Calculated properties

DFT (r2SCAN) gives Ni2B (I4/mcm) a density of electronic states g(E) within roughly 0.4 eV on either side of the Fermi level of 0.601 states/eV per atom.

DFT (PBE) predicts that Si7C (Amm2) has a density of electronic states g(E) within roughly 0.4 eV on either side of the Fermi level of 0.110 states/eV per atom.

DFT (LDA) gives a neutral interstitial H atom in ε-Ti2N (P4_2/mnm) (24-atom cell) a density of electronic states g(E) within roughly 0.4 eV on either side of the Fermi level of 0.501 states/eV per atom.

DFT (LDA) gives ReMo3S8 (Pmm2) a density of electronic states g(E) within roughly 0.4 eV on either side of the Fermi level of 0.242 states/eV per atom.

DFT (PBE) predicts that Hf2Zr2C3N (R3m) has a density of electronic states g(E) within roughly 0.4 eV on either side of the Fermi level of 0.163 states/eV per atom.

rSCAN gives a Ni-for-Cu substitution in SnCuLi2 (F-43m) (25% Ni) (remark: doubtful) a density of electronic states g(E) within roughly 0.4 eV on either side of the Fermi level of 0.334 states/eV per atom.

rev-vdW-DF2 gives MoSi2-type Hf2Cu (I4/mmm) (under -0.8% of biaxial strain in the (001) plane) a density of electronic states g(E) within roughly 0.4 eV on either side of the Fermi level of 0.563 states/eV per atom.

PBE+D3(BJ) predicts that Ge2SiC (P3m1) has a density of electronic states g(E) within roughly 0.4 eV on either side of the Fermi level of 0.192 states/eV per atom.

DFT (r2SCAN) predicts that a neutral Ti vacancy in TiN (P63/mmc) (48-atom cell) has a density of electronic states g(E) within roughly 0.4 eV on either side of the Fermi level of 0.339 states/eV per atom.

revPBE predicts that Hf5Nb3N8 (P2/m) has a density of electronic states g(E) within roughly 0.4 eV on either side of the Fermi level of 0.295 states/eV per atom.

GFN1-xTB (tight binding) predicts that Bi substituting for Ge in GeSi7 (R3) (1 in 4) has a density of electronic states g(E) within roughly 0.4 eV on either side of the Fermi level of 0.232 states/eV per atom.

DFT (PBEsol) predicts that NiCo3Si8 (Pm-3m) has a density of electronic states g(E) within roughly 0.4 eV on either side of the Fermi level of 0.266 states/eV per atom.

DFT (PBEsol) predicts that NiCoSi4 (P4/mmm) (under -2% of biaxial strain in the (001) plane) has a density of electronic states g(E) within roughly 0.4 eV on either side of the Fermi level of 0.184 states/eV per atom.

LAK gives ordered Hf0.2Zr0.8 (P-6m2) a density of electronic states g(E) within roughly 0.4 eV on either side of the Fermi level of 0.845 states/eV per atom.

DFT (PBEsol) gives a neutral B-site vacancy in VTaBe2B2 (P-6m2) (24-atom cell) a density of electronic states g(E) within roughly 0.4 eV on either side of the Fermi level of 0.322 states/eV per atom.

DFT (r2SCAN) gives hexagonal CuS a density of electronic states g(E) within roughly 0.4 eV on either side of the Fermi level of 0.299 states/eV per atom.

DFT (PBEsol) predicts that a Bi-for-Sn substitution in ordered Sn0.25Si0.25Ge0.5 (P3m1) (1 in 9) has a density of electronic states g(E) within roughly 0.4 eV on either side of the Fermi level of 0.146 states/eV per atom.

rev-vdW-DF2 gives Al2Ga4N5P (P3m1) a density of electronic states g(E) within roughly 0.4 eV on either side of the Fermi level of 0.047 states/eV per atom.

rSCAN predicts that HfMgB4 (Pmmm) has a density of electronic states g(E) within roughly 0.4 eV on either side of the Fermi level of 0.200 states/eV per atom.

DFT (PBEsol) gives B substituting for C (site 2 of 2) in Si2CGe (P3m1) (25% B) a density of electronic states g(E) within roughly 0.4 eV on either side of the Fermi level of 0.169 states/eV per atom.

DFT (PBE) gives a W-for-Ta substitution in TaP (P-6m2) (1 in 18) a density of electronic states g(E) within roughly 0.4 eV on either side of the Fermi level of 0.178 states/eV per atom.

DFT (PBEsol) gives InAlNiCo (I4/mmm) a density of electronic states g(E) within roughly 0.4 eV on either side of the Fermi level of 0.545 states/eV per atom, a spin polarization around the Fermi energy of 0.03 %, a largest on-site spin moment of 0.623 Bohr magnetons and an energy relative to the composition-weighted average of CoNiIn2 and CoNiAl2 in their P4/mmm forms of 80.19 meV per atom.

DFT (r2SCAN) gives a Cu-for-Ni substitution in NiSi (Pmmn) (1 in 16) a density of electronic states g(E) within roughly 0.4 eV on either side of the Fermi level of 0.291 states/eV per atom.

DFT (LDA) gives an In-for-Pt substitution in PtSeTe (P3m1) (1 in 9) a density of electronic states g(E) within roughly 0.4 eV on either side of the Fermi level of 0.305 states/eV per atom.